Relaxed structures from a DFT study of the reaction Si-Si + HBr → Si-Br + H-Si of one molecule with one Si-Si bond in hydrogenated amorphous silicon, with 10% H (modelled as H12Si108)

They can include metastable forms, forms that only their symmetry keeps from distorting, and reference structures, such as a clean host or a free molecule. Many lattices were held, and may come from another functional. Learned potentials proposed many of the starting structures, and made any amorphous part.

A cell of the film after the reaction (1 Br, 13 H and 108 Si atoms), relaxed in r2SCAN+rVV10:
122
Lattice="12.8895 0.1706 -0.2173 0.1676 13.565 -0.2378 -0.2162 -0.2357 13.3633" pbc="T T T"
Si 12.723 1.784 -0.236
H 11.045 4.032 0.025
Si 3.984 9 0.096
Si 11.482 10.648 0.18
Si 4.69 13.098 0.196
Si 6.186 6.241 0.295
Si 8.486 5.388 0.547
H 11.102 7.186 0.665
Si 9.621 7.405 0.713
Si 0.848 11.079 0.665
H 11.225 13.551 0.996
Si 3.145 3.374 1.193
H 1.847 4.115 1.239
Si 7.201 9.922 1.189
Si 8.536 13.322 1.172
Si 6.539 12.113 1.312
Si 5.656 8.207 1.496
Si 7.087 1.8 1.688
Si 4.802 4.97 1.725
Si 11.998 1.008 1.818
Si 2.705 10.009 1.808
Si 3.108 13.36 1.907
Si 0.89 12.821 2.186
Si 8.152 3.795 2.269
Si 9.069 9.081 2.292
Si 10.863 10.57 2.507
H 10.888 6.577 2.93
Si 3.357 1.848 2.978
Si 9.649 12.612 3.129
H 12.711 4.683 3.211
Si 3.534 6.163 3.239
Si 2.465 8.189 3.341
Si 3.848 11.632 3.264
Si 6.418 4.77 3.46
Si 5.981 12.564 3.517
Si 5.585 1.409 3.551
Si 10.688 1.08 3.72
Si 4.867 8.16 3.744
Si 9.317 2.895 4.088
Si 10.468 6.748 4.353
Si 8.6 8.17 4.387
Si 12.376 10.377 4.382
Si 0.645 12.266 4.481
Si 6.634 6.89 4.593
Si 7.958 12.026 4.701
Si 0.372 4.613 4.818
Si 2.687 4.712 4.966
Si 5.925 3.196 5.105
Si 2.704 2.306 5.19
Si 1.033 8.396 5.194
Si 10.051 4.695 5.343
Si 2.822 12.027 5.288
Si 12.122 0.697 5.443
Si 12.464 6.812 5.531
Si 7.894 2.201 5.827
Si 8.6 10.053 5.841
Si 0.476 2.54 5.939
H 11.206 4.195 6.153
Si 10.907 10.708 6.189
Si 7.553 0.053 6.637
Si 3.359 0.489 6.66
Si 6.736 6.305 6.854
Si 2.721 8.121 6.939
Si 3.312 10.411 6.89
Si 11.326 12.965 6.879
Si 5.245 4.498 6.99
Si 3.211 5.665 7.041
Si 8.799 5.26 7.176
Si 5.439 -0.061 7.677
Si 12.046 7.288 7.832
Si 8.3 3.148 7.894
Si 12.103 9.634 7.879
Si 7.376 10.059 7.907
Si 5.264 11.231 8.03
Si 9.385 13.376 8.065
Si 0.798 2.897 8.246
Si 1.274 10.695 8.16
Si 0.336 12.78 8.503
Si 1.905 0.849 8.608
Si 6.672 7.892 8.618
Si 6.149 3.332 8.788
Si 10.14 6.201 8.801
Si 2.108 4.723 8.996
Si 9.711 1.928 9.256
Si 2.511 8.05 9.316
Si 8.947 11.319 9.251
Si 11.868 2.955 9.551
Si 0.793 6.542 9.64
Si 5.504 1.193 9.675
Si 11.093 10.43 9.843
Si 8.27 6.87 10.029
Si 4.75 7.766 10.001
Si 2.188 10.137 10.199
Si 4.321 11.047 10.19
Si 6.744 5.04 10.265
Si 12.326 12.419 10.374
Si 3.259 1 10.583
H 12.543 2.104 10.586
Si 11.003 4.935 10.611
Si 3.228 4.542 11.199
Si 8.09 11.836 11.348
Si 5.029 5.994 11.419
Si 12.345 6.792 11.358
Si 7.002 0.487 11.465
Si 9.1 1.778 11.482
Si 3.357 12.601 11.544
Si 5.083 9.426 11.59
Si 11.037 8.874 11.658
Si 10.899 0.339 11.911
Br 6.715 3.468 11.942
Si 8.851 8.087 11.949
Si 1.281 11.519 11.87
H 2.124 5.127 12.031
Si 7.283 9.799 12.248
Si 3.59 2.504 12.365
Si 9.709 3.955 12.402
H 0.194 6.338 12.841
H 12.69 2.994 12.871
Si 9.861 12.313 12.86
H 2.846 7.675 12.989
H 0.96 0.735 13.162
Si 5.484 1.214 13.179

A cell of the film with the gas or its products, at a minimum along the reaction's path (1 Br, 13 H and 108 Si atoms), relaxed in r2SCAN+rVV10:
122
Lattice="12.8895 0.1706 -0.2173 0.1676 13.565 -0.2378 -0.2162 -0.2357 13.3633" pbc="T T T"
Si 12.208 1.904 -0.19
H 11.77 3.325 -0.208
Si 3.998 8.946 0.136
Si 11.494 10.626 0.192
Si 4.772 13.235 0.178
Si 6.259 6.182 0.371
Si 8.511 5.282 0.56
H 11.093 7.133 0.651
Si 9.609 7.332 0.671
Si 0.878 11.065 0.675
H 11.238 13.008 1.02
H 2.084 4.226 1.061
Si 3.304 3.386 1.167
Si 7.218 9.92 1.201
Si 8.539 13.285 1.204
Si 6.528 12.121 1.329
Si 5.698 8.181 1.52
Si 11.753 0.698 1.721
Si 7.15 1.799 1.708
Si 4.889 4.962 1.809
Si 2.731 9.994 1.839
Si 3.156 13.437 1.891
Si 0.929 12.85 2.155
Si 8.204 3.765 2.322
Si 9.077 9.011 2.292
H 0.785 1.56 2.423
Si 10.874 10.505 2.524
Br 0.347 2.96 2.735
Si 3.455 1.899 3.015
H 11.062 6.738 3.022
Si 9.614 12.511 3.172
Si 3.567 6.153 3.285
Si 3.838 11.669 3.256
Si 2.505 8.185 3.401
Si 6.478 4.741 3.541
Si 5.983 12.552 3.54
Si 5.656 1.404 3.594
H 12.707 5.184 3.562
Si 10.65 0.951 3.72
Si 4.917 8.142 3.77
Si 9.391 2.852 4.097
Si 10.552 6.786 4.426
Si 8.634 8.142 4.415
Si 12.422 10.392 4.391
Si 0.668 12.307 4.466
Si 6.672 6.868 4.644
Si 7.933 11.972 4.733
Si 0.456 4.805 5.114
Si 2.772 4.763 5.072
Si 2.749 2.35 5.229
Si 5.961 3.18 5.204
Si 10.121 4.688 5.321
Si 1.098 8.432 5.28
Si 2.833 12.04 5.3
Si 12.152 0.737 5.431
Si 12.478 6.946 5.738
Si 7.951 2.178 5.826
Si 8.623 10.027 5.865
Si 0.513 2.606 6.011
H 11.269 4.209 6.153
Si 10.941 10.699 6.196
Si 7.584 0.037 6.64
Si 3.376 0.508 6.678
Si 6.796 6.289 6.896
Si 3.336 10.421 6.922
Si 11.381 12.955 6.862
Si 2.785 8.115 7.054
Si 5.35 4.474 7.167
Si 8.874 5.257 7.167
Si 3.322 5.659 7.157
Si 5.462 -0.048 7.673
Si 8.405 3.126 7.871
Si 12.117 9.693 7.947
Si 7.38 10.06 7.913
Si 12.078 7.373 7.988
Si 9.432 13.333 8.047
Si 5.284 11.254 8.053
Si 1.304 10.704 8.205
Si 0.828 2.895 8.334
Si 0.354 12.786 8.542
Si 1.929 0.846 8.646
Si 6.678 7.912 8.608
Si 10.168 6.245 8.801
Si 6.342 3.315 8.955
Si 2.149 4.724 9.063
Si 9.792 1.873 9.206
Si 8.955 11.304 9.268
Si 2.584 7.991 9.456
Si 11.891 2.951 9.637
Si 5.515 1.188 9.664
Si 0.817 6.521 9.751
Si 11.107 10.45 9.909
Si 8.272 6.905 9.968
Si 4.864 7.604 10.094
Si 2.215 10.119 10.235
Si 4.363 11.004 10.225
Si 12.322 12.448 10.416
Si 7.215 4.841 10.51
Si 3.299 0.982 10.596
Si 10.91 4.915 10.62
H 12.57 2.179 10.731
Si 3.369 4.561 11.205
Si 8.943 1.734 11.343
Si 8.037 11.804 11.341
Si 6.95 0.459 11.401
Si 12.309 6.717 11.44
Si 5.338 5.772 11.469
Si 5.092 9.343 11.616
Si 3.416 12.587 11.57
Si 11.064 8.846 11.692
Si 10.719 0.289 11.871
Si 8.971 4.052 11.858
Si 8.865 8.072 11.924
Si 1.313 11.539 11.895
H 2.39 5.283 12.084
Si 3.7 2.528 12.333
Si 7.279 9.763 12.259
H 0.128 6.242 12.936
Si 9.789 12.246 12.867
Si 5.627 1.359 13.134
H 2.845 7.627 13.052
H 0.581 1.438 13.174

A cell of the film with the gas or its products, at a minimum along the reaction's path (1 Br, 13 H and 108 Si atoms), relaxed in r2SCAN+rVV10:
122
Lattice="12.8895 0.1706 -0.2173 0.1676 13.565 -0.2378 -0.2162 -0.2357 13.3633" pbc="T T T"
Si 4.009 8.957 0.131
Si 11.478 10.625 0.197
Si 4.816 13.215 0.168
Si 6.237 6.164 0.387
Si 8.496 5.276 0.574
Si 0.867 11.018 0.617
H 11.088 7.101 0.654
Si 9.607 7.32 0.679
H 1.989 4.205 1.114
H 11.586 13.12 1.087
Si 3.22 3.377 1.19
Si 7.235 9.908 1.214
Si 8.571 13.315 1.233
Si 6.571 12.116 1.333
Si 5.697 8.179 1.526
Si 7.129 1.807 1.741
Si 11.738 0.999 1.752
Si 4.853 4.937 1.811
Si 2.736 9.975 1.85
Si 3.246 13.371 1.907
H 0.447 0.572 2.031
Si 1.065 12.686 2.16
Si 8.194 3.77 2.347
Si 9.089 8.995 2.307
Si 10.881 10.496 2.531
Br 0.061 2.951 2.725
Si 3.363 1.877 3.012
H 11.054 6.728 3.033
Si 9.62 12.493 3.182
Si 3.58 6.154 3.304
Si 3.893 11.611 3.282
Si 2.491 8.164 3.408
Si 6.45 4.737 3.548
H 12.892 5.433 3.468
Si 6.006 12.561 3.543
Si 5.594 1.418 3.603
Si 10.602 0.946 3.742
Si 4.913 8.165 3.776
Si 9.38 2.865 4.127
Si 10.565 6.777 4.442
Si 8.637 8.129 4.432
Si 12.428 10.387 4.398
Si 0.657 12.315 4.48
Si 6.659 6.87 4.646
Si 7.941 11.975 4.748
Si 0.499 4.848 5.021
Si 2.806 4.757 5.09
Si 2.715 2.347 5.222
Si 5.935 3.181 5.219
Si 10.142 4.684 5.349
Si 1.097 8.426 5.291
Si 2.841 12.043 5.294
Si 12.151 0.766 5.411
Si 7.93 2.184 5.836
Si 12.494 6.927 5.754
Si 8.622 10.025 5.877
Si 0.484 2.658 5.954
H 11.272 4.197 6.201
Si 10.942 10.706 6.2
Si 7.581 0.043 6.651
Si 3.367 0.516 6.675
Si 11.38 12.969 6.847
Si 6.793 6.296 6.901
Si 3.332 10.422 6.92
Si 2.789 8.115 7.059
Si 5.352 4.478 7.187
Si 8.872 5.266 7.175
Si 3.328 5.66 7.175
Si 5.455 -0.036 7.678
Si 8.398 3.134 7.878
Si 12.116 9.695 7.949
Si 7.381 10.071 7.93
Si 12.079 7.375 7.996
Si 5.282 11.262 8.048
Si 9.438 13.344 8.05
Si 1.3 10.711 8.197
Si 0.809 2.92 8.293
Si 0.352 12.795 8.53
Si 1.915 0.869 8.637
Si 6.676 7.919 8.616
Si 10.165 6.255 8.81
Si 6.343 3.32 8.972
Si 2.139 4.727 9.068
Si 9.793 1.883 9.207
Si 8.958 11.323 9.288
Si 2.588 7.994 9.461
Si 11.891 2.971 9.619
Si 5.511 1.195 9.677
Si 0.818 6.53 9.761
Si 11.105 10.45 9.911
Si 8.267 6.911 9.977
Si 4.868 7.614 10.111
Si 2.221 10.128 10.222
Si 4.367 11.013 10.219
Si 12.315 12.452 10.403
Si 7.213 4.846 10.523
Si 3.288 1.002 10.598
Si 10.908 4.924 10.626
H 12.593 2.198 10.698
Si 3.357 4.563 11.216
Si 8.946 1.744 11.347
Si 6.95 0.477 11.42
Si 12.31 6.723 11.449
Si 8.076 11.834 11.386
Si 5.331 5.771 11.478
Si 5.11 9.366 11.619
Si 3.426 12.599 11.566
Si 11.057 8.848 11.693
Si 10.737 0.31 11.864
Si 8.971 4.059 11.869
Si 8.862 8.071 11.934
Si 1.319 11.551 11.87
H 2.384 5.301 12.089
Si 7.297 9.78 12.273
Si 3.669 2.533 12.36
H 0.124 6.251 12.948
Si 9.844 12.284 12.907
H 11.65 3.185 12.988
H 2.854 7.645 13.035
Si 12.013 1.749 13.088
H 0.605 1.413 13.164
Si 5.62 1.376 13.153

A cell of the film after the reaction (1 Br, 13 H and 108 Si atoms), relaxed in r2SCAN+rVV10:
122
Lattice="12.8895 0.1706 -0.2173 0.1676 13.565 -0.2378 -0.2162 -0.2357 13.3633" pbc="T T T"
Si 12.28 1.927 -0.192
H 11.916 3.37 -0.229
Si 4.013 8.946 0.129
Si 4.846 13.248 0.143
Si 11.472 10.63 0.193
Si 6.251 6.185 0.381
Si 8.501 5.286 0.574
H 11.086 7.135 0.651
Si 9.602 7.336 0.679
Si 0.869 10.983 0.658
H 11.188 13.177 1.005
H 2.004 4.246 1.101
Si 3.236 3.418 1.184
Si 7.229 9.92 1.204
Si 8.529 13.324 1.222
Si 6.548 12.119 1.335
Si 5.702 8.188 1.528
H 1.675 0.061 1.56
Si 7.122 1.822 1.736
Si 11.818 0.848 1.785
Si 4.865 4.97 1.806
Si 2.713 9.955 1.824
Si 3.329 13.487 1.915
Si 0.76 12.722 2.176
Si 8.194 3.779 2.346
Si 9.078 9.01 2.307
Si 10.856 10.525 2.53
Br 0.411 2.619 2.801
Si 3.354 1.968 3.05
H 11.024 6.724 3.021
Si 3.786 11.631 3.249
Si 9.58 12.52 3.183
Si 3.578 6.167 3.304
Si 2.495 8.179 3.412
Si 6.452 4.749 3.547
H 12.73 5.194 3.45
Si 5.944 12.564 3.527
Si 5.589 1.428 3.588
Si 10.613 0.953 3.73
Si 4.915 8.178 3.778
Si 9.381 2.866 4.122
Si 10.546 6.786 4.434
Si 8.627 8.145 4.431
Si 12.411 10.408 4.393
Si 0.667 12.337 4.525
Si 6.656 6.878 4.649
Si 7.895 11.977 4.741
Si 0.439 4.793 5.005
Si 2.755 4.772 5.073
Si 5.928 3.19 5.213
Si 2.733 2.364 5.278
Si 10.121 4.694 5.347
Si 1.084 8.444 5.283
Si 2.837 12.059 5.319
Si 12.126 0.769 5.439
Si 12.492 6.922 5.718
Si 7.921 2.19 5.832
Si 8.608 10.038 5.878
Si 0.487 2.636 5.993
H 11.256 4.221 6.2
Si 10.929 10.719 6.202
Si 7.568 0.048 6.646
Si 3.375 0.526 6.705
Si 6.779 6.306 6.902
Si 3.335 10.432 6.938
Si 11.374 12.974 6.873
Si 2.774 8.127 7.058
Si 5.329 4.494 7.177
Si 8.854 5.27 7.176
Si 3.297 5.671 7.16
Si 5.456 -0.034 7.696
Si 8.38 3.139 7.876
Si 12.111 9.695 7.943
Si 7.375 10.078 7.935
Si 12.076 7.371 7.968
Si 5.279 11.269 8.071
Si 9.422 13.35 8.052
Si 1.294 10.72 8.21
Si 0.8 2.927 8.32
Si 6.669 7.928 8.616
Si 0.344 12.801 8.557
Si 1.906 0.875 8.656
Si 10.159 6.259 8.801
Si 6.322 3.333 8.967
Si 2.133 4.738 9.072
Si 9.779 1.893 9.206
Si 8.947 11.331 9.29
Si 2.578 8.006 9.462
Si 11.879 2.974 9.634
Si 5.506 1.205 9.686
Si 0.806 6.54 9.752
Si 11.098 10.458 9.907
Si 8.263 6.918 9.972
Si 4.859 7.625 10.106
Si 2.208 10.135 10.239
Si 4.353 11.027 10.239
Si 12.306 12.459 10.429
Si 7.207 4.855 10.518
Si 3.282 1.008 10.61
Si 10.9 4.933 10.624
H 12.566 2.201 10.719
Si 3.355 4.58 11.215
Si 6.961 0.484 11.414
Si 8.951 1.757 11.35
Si 12.299 6.734 11.441
Si 8.086 11.843 11.388
Si 5.33 5.787 11.477
Si 5.105 9.37 11.62
Si 3.396 12.608 11.583
Si 11.047 8.855 11.689
Si 10.743 0.339 11.884
Si 8.967 4.07 11.866
Si 8.852 8.078 11.931
Si 1.3 11.545 11.905
H 2.381 5.315 12.089
Si 7.293 9.793 12.263
Si 3.673 2.551 12.357
H 0.122 6.262 12.935
Si 9.851 12.322 12.938
H 2.866 7.625 13.037
H 0.643 1.381 13.136
Si 5.636 1.412 13.134

A cell of the film after the reaction (1 Br, 13 H and 108 Si atoms), relaxed in r2SCAN+rVV10:
122
Lattice="13.0923 -0.1068 0.4186 -0.1023 13.1515 -0.1951 0.4196 -0.1973 13.6696" pbc="T T T"
H 2.447 1.577 0.074
H 3.506 3.295 0.304
Si 9.214 2.669 0.424
Si 2.103 5.995 0.367
H 6.947 0.496 0.49
Si 12.316 4.691 0.59
Si 4.518 8.501 0.627
Si 8.829 10.137 0.571
Si 4.962 10.8 0.639
Si 9.517 12.29 1.137
Si 5.888 5.036 1.345
Si 11.381 2.689 1.386
Si 3.592 4.348 1.361
Si 0.181 6.32 1.7
Si 3.115 11.758 1.708
Si 6.845 10.588 1.84
Si 11.769 12.33 1.756
Si 7.879 3.87 1.902
Si 7.818 7.522 1.966
Si 12.921 10.193 1.962
Si 9.316 5.78 2.06
Si 9.675 8.926 2.347
Si 11.895 8.175 2.607
Si 4.314 7.933 2.901
Si 8.087 12.15 2.927
Si 3.329 0.647 3.134
Si 1.475 10.791 3.121
Si 6.107 6.504 3.154
Si 2.82 3.03 3.29
Si 11.69 2.549 3.725
Si 5.856 9.491 3.702
Si 0.791 5.974 3.962
Si 1.233 12.976 3.962
Si 12.136 0.221 4.08
Si 7.804 2.942 4.085
Si 9.272 10.508 4.087
Si 0.608 3.617 4.225
Si 10.02 5.979 4.369
Si 7.372 0.669 4.486
Si 2.755 7.336 4.543
Si 5.071 0.149 4.78
Si 11.99 7.245 4.78
Si 9.926 3.7 4.887
Si 1.603 9.325 4.965
Si 7.707 9.156 5.177
Si 4.934 11.029 5.234
Si 10.611 12.034 5.272
Si 3.839 3.339 5.391
Si 6.354 6.111 5.435
Si 6.193 3.829 5.533
Si 8.49 7.071 5.872
Si 2.081 12.837 6.127
Si 8.747 0.077 6.306
Si 2.892 10.668 6.324
Si 4.313 6.855 6.395
Si 3.955 1.241 6.502
Si 12.673 8.723 6.473
Si 6.404 10.171 6.827
Si 12.925 3.386 6.956
Si 3.145 4.893 7.038
Si 11.661 10.815 7.018
Si 10.549 3.52 7.124
Si 0.171 12.649 7.337
Si 6.94 3.296 7.69
Si 7.946 11.623 7.68
Si 8.915 1.949 7.753
Si 0.903 5.266 7.753
Si 5.43 8.351 7.977
Si 9.19 7.832 8.097
Si 9.666 10.142 8.231
Si 5.185 1.935 8.384
Si 13.01 7.282 8.379
Si 13.126 1.647 8.489
Si 2.498 10.158 8.634
Br 10.586 12.83 8.564
H 4.488 6.25 8.811
Si 3.644 3.575 8.926
H 7.57 12.444 8.866
Si 10.278 4.717 9.171
Si 7.215 7.267 9.23
Si 1.256 12.023 9.255
H 5.337 12.065 9.343
H 5.497 0.956 9.456
Si 1.69 2.511 9.491
Si 6.769 4.973 9.481
Si 10.915 6.915 9.464
Si 1.319 8.317 9.602
Si 4.311 9.293 9.756
H 12.963 11.088 9.97
Si 9.171 1.706 10.069
Si 0.799 4.592 10.143
Si 4.477 5.446 10.092
Si 11.562 1.762 10.265
Si 5.623 11.06 10.402
Si 9.787 10.693 10.544
H 7.086 10.786 10.464
H 3.687 0.351 10.554
Si 8.525 3.952 10.596
Si 2.232 0.646 10.74
Si 3.296 7.456 10.812
Si 11.669 3.936 10.879
Si 12.015 11.004 11.243
Si 9.346 -0.204 11.516
Si 7.282 7.84 11.601
H 6.245 8.911 11.772
Si 11.106 7.535 11.897
Si 13.041 8.971 11.852
Si 11.694 0.121 11.999
Si 9.277 8.989 12.091
Si 1.511 4.483 12.397
Si 4.834 11.814 12.429
H 2.154 3.136 12.451
Si 9.908 4.13 12.457
H 5.241 0.104 12.876
Si 1.883 0.526 13.015
Si 3.035 7.839 13.1
Si 1.399 9.541 13.236
Si 2.616 11.558 13.186
Si 10.904 5.83 13.64
Si 8.778 0.357 13.661
Si 6.787 6.875 13.764
Si 12.764 0.624 14.022
